Simulation summary

Crystal	Space group	Case	Theory	Result	experiment
Al₃Co₉Ti₄	P4/mmm	-	r²SCAN	density 6.80 g/cm³; energy above competing phases 24 meV/atom; cohesive energy 4.98 eV/atom; states at Fermi level 0.43 per eV per atom	-
BiF₃In₂O₃	Pnma	-	r²SCAN+rVV10	density 7.06 g/cm³; energy above competing phases 62 meV/atom; cohesive energy 4.30 eV/atom	-
Ag₆Au₅B₄Pt₁₉	Pm	-	r²SCAN	density 17.45 g/cm³; cohesive energy 5.04 eV/atom; states at Fermi level 0.349 per eV per atom	-
C₂TiV	R3̄m	-	r²SCAN+rVV10	density 5.41 g/cm³; energy above competing phases 19 meV/atom; cohesive energy 7.12 eV/atom; states at Fermi level 0.39 per eV per atom	-
CaRu₂Tm₂	I4/mmm	-	r²SCAN	density 8.90 g/cm³; states at Fermi level 0.648 per eV per atom	-
NbRe₄Ta₃W₂	I4/mmm	-	r²SCAN	density 18.00 g/cm³; energy above competing phases 23 meV/atom; cohesive energy 7.99 eV/atom; states at Fermi level 0.34 per eV per atom	-
OZr₃	P6₃cm	NM calculation	r²SCAN	density 6.71 g/cm³; cohesive energy 6.48 eV/atom; states at Fermi level 0.346 per eV per atom	-
hexagonal GaO₃Y	P6₃cm	-	r²SCAN+rVV10	density 5.63 g/cm³; energy above competing phases 39 meV/atom; cohesive energy 6.24 eV/atom	-
Ba4Ir6O19	I23	-	r²SCAN	density 7.94 g/cm³; energy above competing phases -9 meV/atom; cohesive energy 5.19 eV/atom; states at Fermi level 0.28 per eV per atom	-
Be2SnSiAs4	Pc	-	r²SCAN	density 4.68 g/cm³; cohesive energy 3.61 eV/atom	-
NiGaSn	P4/nmm	-	r²SCAN	density 7.87 g/cm³; energy above competing phases 94 meV/atom; cohesive energy 3.77 eV/atom; states at Fermi level 0.35 per eV per atom	-
Bi₃O₆Y	Fmm2	-	r²SCAN	density 8.02 g/cm³; cohesive energy 4.69 eV/atom	-
CuPt₃Sn₆	P3̄m1	NM calculation	r²SCAN	density 10.46 g/cm³; cohesive energy 4.29 eV/atom; states at Fermi level 0.389 per eV per atom	-
AlCuPt₄	Cm	-	r²SCAN	density 16.79 g/cm³; energy above competing phases 48 meV/atom; cohesive energy 5.54 eV/atom; states at Fermi level 0.59 per eV per atom	-
Ni₃W	I4/mmm	-	r²SCAN	density 12.90 g/cm³; energy above competing phases 28 meV/atom; cohesive energy 5.52 eV/atom; states at Fermi level 0.68 per eV per atom	-
tantalum(V) oxybromide (TaOBr₃)	C2/m	-	r²SCAN+rVV10	density 5.62 g/cm³; energy above competing phases -8 meV/atom; cohesive energy 4.78 eV/atom	-
ferric arsenate (FeAsO₄)	P1̄	-	r²SCAN+U	density 3.92 g/cm³; energy above competing phases -31 meV/atom	FeAsO4 (monoclinic, P21/c): density 4.32 g/cm³ (single crystal, specific gravity)
BeAl2O4	Fd-3m	-	r²SCAN+rVV10	density 3.72 g/cm³; energy above competing phases 54 meV/atom; cohesive energy 6.49 eV/atom	BeAl2O4 (chrysoberyl, Pnma): density 3.73 g/cm³
AsBr₈Cl₂₄I₁₂Sb₃	P1̄	-	rev-vdW-DF2	density 3.67 g/cm³; energy above competing phases 35 meV/atom	-
AlAuPt₂	P4/mbm	-	r²SCAN	density 16.67 g/cm³; energy above competing phases 101 meV/atom; cohesive energy 5.17 eV/atom; states at Fermi level 0.14 per eV per atom	-
C₃Ta₂Zr	C2/c	-	r²SCAN	density 11.60 g/cm³; energy above competing phases 0 meV/atom; cohesive energy 8.23 eV/atom; states at Fermi level 0.26 per eV per atom	-
Co₁₅LuS₃₂Zn₈	R3̄m	-	r²SCAN	density 4.81 g/cm³; energy above competing phases 30 meV/atom; cohesive energy 3.94 eV/atom	-
NaSrZnSiC6	P3m1	-	r²SCAN	density 3.18 g/cm³; energy above competing phases 8 meV/atom; cohesive energy 5.63 eV/atom; states at Fermi level 0.20 per eV per atom	-
titania-II	-	-	r²SCAN+rVV10	density 4.35 g/cm³; energy above competing phases -148 meV/atom; cohesive energy 6.92 eV/atom	density 4350 kg/m³ (α-PbO2 type, orthorhombic, theoretical (X-ray) density); TiO2 (rutile, P42/mnm): cohesive energy 6.6 eV per atom